calcium zinc nickel fluoride (CaZnNiF6) in P4_2nm, No. 102; r²SCAN+U; one-dimensional rms displacement of Ca atoms at 298 K: 0.097 angstrom; one-dimensional rms displacement of Zn atoms at 298 K: 0.088 angstrom; one-dimensional rms displacement of Ni atoms at 298 K: 0.081 angstrom; one-dimensional rms displacement of F atoms at 298 K: 0.117 angstrom